First-principles data

glassy Ga2O3, Ga atom (bonded to 5 O; to 4 O without the defect; 2.32 Å from the defect) at interstitial H (charge +1; as a hydroxyl; nearest metals Ga at 2.3 Å, Ga at 2.3 Å, Ga at 2.8 Å, Ga at 2.8 Å and Ga at 3.2 Å)
functional: HSE06 on r2SCAN geometries
remark: such values missed their lab check; a learned potential made the glass
⁷¹Ga quadrupolar coupling constant C_Q: -23.0 MHz